calcium-doped HfO2 in the polar Pca2_1 phase, Ca on 6.25% of cation sites with compensating V_O on 3.12% of O sites, polar-phase (111) in-plane lattice, ε∥ = +2%, this phase in its lowest-energy epitaxial orientation, single quasirandom Hf30Ca2O62 supercell by GGA-PBEsol (remark: not checked against measurements) -> computed energy band gap (counting any defect levels) 3.64 eV
wurtzite ZnO containing 25 at.% beryllium relative to total cations, (0001) thin film, +2% epitaxial strain, one Zn36Be12O48 SQS supercell, lowest unconstrained path found for ferroelectric switching of 48 f.u. by HSE06 on r2SCAN+rVV10 geometries -> computed energy band gap (at the transition state) 3.41 eV
t-phase Hf0.5Zr0.5O2 (P42/nmc) with 6.25% Ca (cation-site basis) and 3.12% compensating O vacancies (O-site basis), polar-phase (111) in-plane lattice, ε∥ = +2%, this phase in its lowest-energy epitaxial orientation, single quasirandom Hf15Zr15Ca2O62 supercell by r2SCAN+rVV10 (remark: not checked against measurements; the tetragonal cell is distorted, and is tetragonal only on average) -> computed energy band gap (counting any defect levels) 4.33 eV
polar orthorhombic (Pca21) HfO2 with Lu on 6.25% of the cation sites and compensating vacancies on 1.56% of the O sites, (111) film at 0% biaxial strain, one quasi-random Hf30Lu2O63 cell, uniform polarization reversal with the polar and spacer layers swapping roles by HSE06 on r2SCAN+rVV10 geometries -> computed energy band gap (at the transition state) 5.48 eV
8-formula-unit perovskite BaTiO3 supercell with 4 K for Ba and 4 Ta for Ti, one quasirandom cell, free-standing (stress-free), SG Cc (No. 9) by DD-PBE0 on r2SCAN+rVV10 geometries (remark: not checked against measurements) -> computed energy band gap 3.60 eV
Ce-doped polar orthorhombic Hf0.5Zr0.5O2 (Pca2₁) with Ce on 12.5% of cation sites, (111) epitaxial film, biaxial strain of +2%, alloy modelled by one Hf14Zr14Ce4O64 SQS, spatially uniform switching where the spacer layers turn polar and the polar layers turn into spacers by HSE06 on r2SCAN+rVV10 geometries (remark: the band's highest image may be no saddle; another path to the same state is lower) -> computed energy band gap (at the transition state) 3.98 eV
BaZrO3 perovskite, Ba site shared with 1 Bi and 1 K per 8 formula units, most stable configuration found, stress-free, Pm symmetry by HSE06 on r2SCAN+rVV10 geometries (remark: not checked against measurements) -> computed energy band gap 4.80 eV
rock-salt MgO with 2 B on Mg sites and 1 Mg vacancy in a 16-formula-unit supercell, putative ground state (lowest found), stress-free, Fmm2 by HSE06 on r2SCAN+rVV10 geometries (remark: not checked against measurements) -> computed energy band gap 6.15 eV
perovskite BaTiO3 with 6 Ca for Ba and 6 Zr for Ti in 8 formula units, one quasi-random cell, stress-free, space group Cc by DFT-LDA (remark: not checked against measurements) -> computed energy band gap 3.17 eV
polar orthorhombic (Pca21) Hf0.5Zr0.5O2 with Ca on 3.12% of the cation sites and W on 3.12% of the cation sites, stress-free, one quasi-random Hf15Zr15CaWO64 cell, lowest unconstrained path found for polarization reversal in 32 formula units by HSE06 on r2SCAN+rVV10 geometries -> computed energy band gap (at the transition state) 4.31 eV
Zr-site co-substituted SrZrO3 perovskite (1 Sc + 1 Nb, 8-f.u. cell), lowest-energy arrangement identified, zero stress, space group P-1 by DD-PBE0 on r2SCAN+rVV10 geometries (remark: not checked against measurements) -> computed energy band gap 4.92 eV
B3-type Al0.67Sc0.33N with cation-site occupancies of 4.17% Mg and 4.17% Si, unstressed, disorder represented by a single Al28Sc16Si2Mg2N48 quasirandom cell by r2SCAN meta-GGA (remark: the same calculation in HSE06 missed its lab check) -> computed energy band gap (counting any defect levels) 2.95 eV
NaCl-type Al0.67Sc0.33N with 8.33% Zn and 8.33% Si substitution on the cation sublattice, unstressed, disorder represented by a single Al24Sc16Si4Zn4N48 quasirandom cell by HSE06 on r2SCAN+rVV10 geometries (remark: this method missed its lab check) -> computed energy band gap (counting any defect levels) 2.00 eV
antipolar orthorhombic (Pbca) HfO2 with La on 6.25% of the cation sites and compensating vacancies on 1.56% of the O sites, clamped to the polar phase's (111) plane at +1% biaxial strain, in its own lowest orientation, one quasi-random Hf30La2O63 cell by DFT-LDA (remark: not checked against measurements) -> computed energy band gap (counting any defect levels) 3.67 eV
gadolinium-doped Hf0.75Zr0.25O2 in the polar Pca2_1 phase, Gd on 12.5% of cation sites with compensating V_O on 3.12% of O sites, no applied stress, one quasirandom Hf21Zr7Gd4O62 supercell, single-domain homogeneous reversal by way of the T phase (P4_2/nmc) by HSE06 on r2SCAN+rVV10 geometries (remark: 4f levels left out) -> computed energy band gap (at the transition state) 5.57 eV
P42/nmc HfO2 containing 3.12 cation% Mg, compensating O vacancies on 1.56% and further uncompensated O vacancies on 1.56% of the O sites, unstressed, disorder represented by a single Hf31MgO62 quasirandom cell by HSE06 hybrid DFT (remark: not checked against measurements; the tetragonal cell is distorted, and is tetragonal only on average) -> computed energy band gap (counting any defect levels) 2.49 eV
wurtzite AlN with Si on 2.08% of the cation sites and C on 2.08% of the anion sites, stress-free, one quasi-random Al47SiCN47 cell, uniform polarization reversal through the layered hexagonal structure by HSE06 on r2SCAN+rVV10 geometries -> computed energy band gap (at the transition state) 4.58 eV
B and Lu co-doped wurtzite AlN (16.7% and 16.7% of cation sites, respectively), unstressed, disorder represented by a single Al32B8Lu8N48 quasirandom cell by HSE06 on r2SCAN+rVV10 geometries (remark: this method missed its lab check) -> computed energy band gap (counting any defect levels) 3.98 eV
h-BN-like ZnO with 8.33% Al and 4.17% compensating vacancies on the cation sublattice, constrained to be planar, unstressed, disorder represented by a single Zn42Al4O48 quasirandom cell by r2SCAN+rVV10 (remark: the same calculation in HSE06 missed its lab check) -> computed energy band gap (counting any defect levels) 1.50 eV
Y-V co-doped m-HfO2 (P21/c), 9.38 cat% Y and 9.38 cat% V, unstressed, disorder represented by a single Hf26Y3V3O64 quasirandom cell by HSE06 on r2SCAN+rVV10 geometries (remark: not checked against measurements) -> computed energy band gap (counting any defect levels) 3.28 eV
La-P co-doped m-HfO2 (P21/c), 6.25 cat% La and 6.25 cat% P, unstressed, disorder represented by a single Hf28La2P2O64 quasirandom cell by GGA-PBEsol (remark: not checked against measurements) -> computed energy band gap (counting any defect levels) 3.73 eV
gadolinium-doped HfO2 in the polar Pca2_1 phase, Gd on 6.25% of cation sites with compensating V_O on 1.56% of O sites, (111) epitaxial film, biaxial strain of -1%, alloy modelled by one Hf30Gd2O63 SQS, spatially uniform switching where the spacer layers turn polar and the polar layers turn into spacers by HSE06 on r2SCAN+rVV10 geometries (remark: 4f levels left out) -> computed energy band gap (at the transition state) 5.29 eV
Zn and Sn co-doped wurtzite AlN (4.17% and 4.17% of cation sites, respectively), unstressed, disorder represented by a single Al44Zn2Sn2N48 quasirandom cell by HSE06 on r2SCAN+rVV10 geometries (remark: this method missed its lab check) -> computed energy band gap (counting any defect levels) 4.53 eV
strontium-doped HfO2 in the polar Pca2_1 phase, Sr on 6.25% of cation sites with compensating V_O on 3.12% of O sites, (111) epitaxial film, biaxial strain of +2%, alloy modelled by one Hf30Sr2O62 SQS, spatially uniform switching where the spacer layers turn polar and the polar layers turn into spacers by HSE06 on r2SCAN+rVV10 geometries (remark: the polar phase is strongly distorted) -> computed energy band gap (at the transition state) 5.67 eV